First-principles data

| Crystal | Space group | Case | Functional | Remark | ΔHf [eV/atom] |
|---|---|---|---|---|---|
| Bi2YInO6 | Pc, #7 | - | r2SCAN meta-GGA | - | -2.08 |
| Y2OIBr | C2/m, #12 | - | MACE-MPA-0 (machine-learned potential) | doubtful: it includes the strain energy of another functional's geometry | -2.22 |
| B4PN3 | Imm2, #44 | - | RPA@r2SCAN | - | -0.69 |
| Mg3RhZn8 | R3m, #160 | - | r2SCAN meta-GGA | - | -0.21 |
| Mn2SiGe3 | Amm2, #38 | - | r2SCAN meta-GGA | not the ground state; doubtful: the cell isn't fully relaxed | 0.17 |
| Zr6N5 | C2/m, #12 | - | r2SCAN+SOC | doubtful: it includes the strain energy of another functional's geometry | -1.80 |
| Rb2PdH4 | P4_2/mnm, #136 | - | r2SCAN meta-GGA | - | -0.35 |
| Ca2Cu3Al | P6_3/mmc, #194 | - | DFT (PBEsol) | - | -0.18 |
| YRhSb | F-43m, #216 | - | r2SCAN meta-GGA | - | -1.07 |
| GaAlS3 | Pnma, #62 | - | PET-OMat-S (machine-learned potential) | - | -0.88 |
| YSeO3F | P2_1/c, #14 | - | r2SCAN+rVV10 | - | -2.65 |
| Ga4S3Te3 | Cm | sheet, 1 layer | rVV10 | - | -0.32 |
| Li2AgAsSe2S2 | Fmm2, #42 | - | PET-MAD-S 1.6 (machine-learned potential) | - | -0.65 |
| Zn2SiF8 | C2/m, #12 | - | DFT (PBEsol) | - | -2.65 |
| ZrNbMn2 | P4/mmm | - | OFR2 | doubtful: it includes the strain energy of another functional's geometry | -0.11 |
| Rb4SiO4 | P-1 | - | DFT-LDA | doubtful: it includes the strain energy of another functional's geometry | -2.25 |
| CoAgAl2 | Fm-3m, #225 | - | HSE06 hybrid DFT | doubtful: it includes the strain energy of another functional's geometry | -0.01 |
| 1T-Ta2CS2 | P-3m1 | - | TM | doubtful: it includes the strain energy of another functional's geometry | -1.05 |
| CdHgO2 | R-3m, #166 | - | SOGGA | - | -0.70 |
| La2PtAs | Cmcm, #63 | - | DFT (PBEsol) | - | -1.24 |
| ScGeSe | P4/nmm | - | HSE06 hybrid DFT | - | -1.17 |
| W5GeSi9 | I4mm, #107 | - | r2SCAN meta-GGA | - | -0.26 |
| IrPtGe2 | P2_1/m, #11 | - | PET-OMat-S (machine-learned potential) | - | -0.42 |
| Rb4AlIn5 | I4mm, #107 | - | DFT (PBEsol) | - | -0.10 |
| PtPd3Te2Se6 | P1 | - | DFT-LDA | doubtful: it includes the strain energy of another functional's geometry | -0.36 |
| ZrTiSn | P-62m, #189 | - | DFT-LDA | doubtful: it includes the strain energy of another functional's geometry | -0.50 |
| Ru7Ir5 | P3m1, #156 | - | DFT (PBEsol) | - | -0.02 |
| TiPtPdAu | I-4m2, #119 | - | r2SCAN meta-GGA | - | -0.68 |
| Fe8Ni2InGa3 | Pm | - | DFT (PBEsol) | - | -0.12 |
| BaIn2Te4 | P4/nbm, #125 | - | vdW-DF3-opt2 | doubtful: it includes the strain energy of another functional's geometry | -0.75 |
| Cs3Rb2AuSb2 | R-3m | - | AM05 | doubtful: it includes the strain energy of another functional's geometry | -0.42 |
| Ag2BrCl3 | Pm, #6 | freestanding sheet, 1 monolayer | PET-OMat-S (machine-learned potential) | doubtful: it includes the strain energy of another functional's geometry | -0.49 |